[DFT-HSE06] RaAs₂O₆ (10-11) surface in P-31m, no. 162, film 3.5 angstroms in thickness: mean distance to the nearest neighbour = 1.835 Å, distance between the film's outermost nuclei = 2.281 Å, shortest distance between two atoms = 1.677 Å